Simulation summary

## amorphous InGaZnO4 (cooled at 3 K/ps), O atom (bonded to 2 Ga and 1 Zn; to 1 In, 2 Ga and 1 Zn without the defect; 3.57 Å from the defect) at an O vacancy (charge 0; the missing O was bonded to 3 In and 1 Zn; nearest metals In at 1.4 Å, In at 2.0 Å, In at 2.7 Å, Zn at 2.7 Å and Ga at 3.1 Å)
r²SCAN results
remark: not checked against measurements; a learned potential made the glass; it may ionize in a larger cell; with the core hole its sign may differ
initial-state O 1s core-level binding energy shift relative to the O average in the defect-free film: -0.56 eV
initial-state ΔBE(O 1s) vs. the same atom without the defect: -0.30 eV

## amorphous 3:1:1 indium-gallium-zinc oxide, O atom (neighbours Ga at 1.85 Å (which has 4 O), Ga at 1.88 Å (4 O), Zn at 1.93 Å (4 O); 2.44 Å from the defect) at interstitial H (charge -1; as H on metal; nearest metals In at 1.8 Å, Ga at 1.8 Å, In at 3.1 Å, Ga at 3.1 Å and In at 3.4 Å)
r²SCAN results
remark: not checked against measurements; a learned potential made the glass; usually not the lowest form at this charge; without the cell's charged background, about 0.2 eV higher per unit of positive charge; with the core hole its sign may differ
initial-state O 1s core-level binding energy shift relative to the O average in the defect-free film: -0.11 eV
initial-state ΔBE(O 1s) vs. the same atom without the defect: -0.93 eV

## amorphous In-Ga-Zn oxide (In:Ga:Zn = 1:2:1), O atom (bonded to 3 Ga; 2.67 Å from the defect) at an O vacancy holding two H (charge +2; as one H on metal and a hydroxyl; the missing O was bonded to 1 In, 2 Ga and 1 Zn; nearest metals Zn at 1.8 Å, In at 2.0 Å, Ga at 2.4 Å, Ga at 2.8 Å and Ga at 3.2 Å)
r²SCAN results
remark: not checked against measurements; a learned potential made the glass; includes a lasting rearrangement of the glass; without the cell's charged background, about 0.2 eV higher per unit of positive charge; with the core hole its sign may differ
initial-state O 1s core-level binding energy shift relative to the O average in the defect-free film: 0.33 eV
initial-state ΔBE(O 1s) vs. the same atom without the defect: 0.14 eV

## amorphous In-Ga-O with In:Ga = 3:1, O atom (bonded to 3 In; 3.54 Å from the defect) at an O vacancy (charge 0; the missing O was bonded to 3 In and 1 Ga; nearest metals Ga at 1.6 Å, In at 1.9 Å, In at 2.4 Å, In at 2.5 Å and In at 3.7 Å)
r²SCAN results
remark: not checked against measurements; a learned potential made the glass; with the core hole its sign may differ
initial-state O 1s core-level binding energy shift relative to the O average in the defect-free film: -0.30 eV
initial-state ΔBE(O 1s) vs. the same atom without the defect: 0.05 eV

## amorphous In-Ga-Zn oxide (In:Ga:Zn = 1:4:1), O atom (bonded to 2 Ga and 1 Zn; 2.93 Å from the defect) at an O vacancy holding one H (charge +1; as H on metal; the missing O was bonded to 3 Ga; nearest metals Ga at 1.8 Å, Ga at 2.3 Å, Ga at 2.8 Å, Ga at 3.0 Å and Ga at 3.1 Å)
r²SCAN results
remark: not checked against measurements; a learned potential made the glass; without the cell's charged background, about 0.2 eV higher per unit of positive charge; with the core hole its sign may differ
initial-state O 1s core-level binding energy shift relative to the O average in the defect-free film: 0.07 eV
initial-state ΔBE(O 1s) vs. the same atom without the defect: -0.09 eV

## amorphous 1:3:6 indium-gallium-zinc oxide, O atom (bonded to 2 In, 1 Ga and 1 Zn; 3.40 Å from the defect) at an O vacancy holding one H (charge -1; as H on metal; the missing O was bonded to 1 In, 1 Ga and 1 Zn; nearest metals Ga at 2.1 Å, Zn at 2.3 Å, Zn at 3.1 Å, In at 3.4 Å and Zn at 3.5 Å)
r²SCAN results
remark: not checked against measurements; a learned potential made the glass; it may ionize in a larger cell; metals trap two of the electrons, and in HSE06 such forms are almost never as stable as charge +1; without the cell's charged background, about 0.2 eV higher per unit of positive charge; with the core hole its sign may differ
initial-state O 1s core-level binding energy shift relative to the O average in the defect-free film: 0.06 eV
initial-state ΔBE(O 1s) vs. the same atom without the defect: 0.00 eV

## amorphous Ga-Zn-O with Ga:Zn = 1:2, O atom (bonded to 1 Ga and 2 Zn; 2.97 Å from the defect) at an O vacancy holding two H (charge 0; as two H on metals; the missing O was bonded to 1 Ga and 3 Zn; nearest metals Zn at 1.6 Å, Ga at 1.9 Å, Zn at 1.9 Å, Zn at 3.0 Å and Zn at 3.2 Å)
r²SCAN results
remark: not checked against measurements; a learned potential made the glass; with the core hole its sign may differ
initial-state O 1s core-level binding energy shift relative to the O average in the defect-free film: -0.39 eV
initial-state ΔBE(O 1s) vs. the same atom without the defect: 0.11 eV

## amorphous 2:1:1 indium-gallium-zinc oxide, O atom (bonded to 2 In and 1 Ga; 3.67 Å from the defect) at interstitial H (charge +1; as a hydroxyl; nearest metals In at 2.6 Å, In at 2.8 Å, In at 2.8 Å, In at 3.0 Å and Ga at 3.1 Å)
r²SCAN results
remark: not checked against measurements; a learned potential made the glass; without the cell's charged background, about 0.2 eV higher per unit of positive charge; with the core hole its sign may differ
initial-state O 1s core-level binding energy shift relative to the O average in the defect-free film: 0.19 eV
initial-state ΔBE(O 1s) vs. the same atom without the defect: 0.17 eV

## amorphous 1:3:2 indium-gallium-zinc oxide, O atom (bonded to 4 Zn; 2.48 Å from the defect) at an O vacancy holding two H (charge +2; as one H on metal and a hydroxyl; the missing O was bonded to 1 In, 1 Ga and 2 Zn; nearest metals Ga at 1.7 Å, Zn at 2.1 Å, Zn at 2.3 Å, In at 2.8 Å and Ga at 3.5 Å)
r²SCAN results
remark: not checked against measurements; a learned potential made the glass; without the cell's charged background, about 0.2 eV higher per unit of positive charge; with the core hole its sign may differ
initial-state O 1s core-level binding energy shift relative to the O average in the defect-free film: -0.06 eV
initial-state ΔBE(O 1s) vs. the same atom without the defect: 0.60 eV

## glassy Ga2O3, O atom (of a hydroxyl; neighbours Ga at 1.83 Å (which has 4 O), Ga at 1.93 Å (5 O); H at 1.019 Å; 1.02 Å from the defect) at interstitial H (charge -1; as a hydroxyl; nearest metals Ga at 2.2 Å, Ga at 2.7 Å, Ga at 3.0 Å, Ga at 3.2 Å and Ga at 3.3 Å)
r²SCAN results
remark: not checked against measurements; a learned potential made the glass; metals trap two of the electrons, and in HSE06 such forms are almost never as stable as charge +1; includes a lasting rearrangement of the glass; without the cell's charged background, about 0.2 eV higher per unit of positive charge; with the core hole its sign may differ
initial-state O 1s core-level binding energy shift relative to the O average in the defect-free film: 0.24 eV
initial-state ΔBE(O 1s) vs. the same atom without the defect: 0.23 eV

## amorphous In-Ga-Zn oxide (In:Ga:Zn = 3:1:2), O atom (neighbours In at 2.05 Å (which has 5 O), In at 2.08 Å (5 O), In at 2.20 Å (6 O); 2.98 Å from the defect) at an O vacancy (charge +2; the missing O was bonded to 1 In, 1 Ga and 2 Zn; nearest metals Zn at 2.0 Å, Zn at 2.3 Å, In at 2.6 Å, Ga at 2.6 Å and In at 3.3 Å)
r²SCAN results
remark: not checked against measurements; a learned potential made the glass; without the cell's charged background, about 0.2 eV higher per unit of positive charge; with the core hole its sign may differ
initial-state O 1s core-level binding energy shift relative to the O average in the defect-free film: -0.25 eV
initial-state ΔBE(O 1s) vs. the same atom without the defect: 0.45 eV

## amorphous In-Ga-O with In:Ga = 1:1, O atom (neighbours Ga at 1.81 Å (which has 4 O), In at 2.11 Å (5 O), In at 2.16 Å (5 O); 2.61 Å from the defect) at an O vacancy holding one H (charge +1; as H on metal; the missing O was bonded to 1 In and 3 Ga; nearest metals Ga at 1.8 Å, In at 2.0 Å, Ga at 2.5 Å, Ga at 2.7 Å and Ga at 3.0 Å)
r²SCAN results
remark: not checked against measurements; a learned potential made the glass; without the cell's charged background, about 0.2 eV higher per unit of positive charge; with the core hole its sign may differ
initial-state O 1s core-level binding energy shift relative to the O average in the defect-free film: 0.07 eV
initial-state ΔBE(O 1s) vs. the same atom without the defect: 0.36 eV

## amorphous In-Zn-O with In:Zn = 1:2, O vacancy (charge +2)
r²SCAN results
remark: not checked against measurements; a learned potential made the glass; without the cell's charged background, about 0.2 eV higher per unit of positive charge; with the core hole its sign may differ; some sites aren't minima in HSE06; some sites include a lasting rearrangement of the glass
initial-state O 1s core-level shift (CLS) in binding energy versus the same atoms in the pristine host, averaged first over O within a 4 Å radius of the defect and then over 8 defect sites: 0.23 eV
minimum over 8 defect sites of the mean initial-state O 1s core-level binding-energy shift of O atoms within 4 Å of the defect, relative to the same atoms without the defect: 0.03 eV
initial-state O 1s core-electron binding energy shift (ΔCEBE) from the same atoms in the defect-free host, averaged over O within 4 Å of the defect, maximum of 8 sites sampled: 0.41 eV

## amorphous 4:2:3 indium-gallium-zinc oxide, O atom (neighbours Ga at 1.84 Å (which has 4 O), Ga at 1.84 Å (4 O), In at 2.20 Å (6 O)), defect-free, quenched sample 3
r²SCAN results
remark: not checked against measurements; a learned potential made the glass
initial-state O 1s core-level binding energy shift relative to the O average in the defect-free film: 0.20 eV

## glassy In2O3, O atom (bonded to 4 In; 3.57 Å from the defect) at an O vacancy (charge +2; the missing O was bonded to 4 In; nearest metals In at 2.1 Å, In at 2.2 Å, In at 2.9 Å, In at 3.0 Å and In at 3.9 Å)
r²SCAN results
remark: not checked against measurements; a learned potential made the glass; without the cell's charged background, about 0.2 eV higher per unit of positive charge; with the core hole its sign may differ
initial-state O 1s core-level binding energy shift relative to the O average in the defect-free film: 0.60 eV
initial-state ΔBE(O 1s) vs. the same atom without the defect: -0.19 eV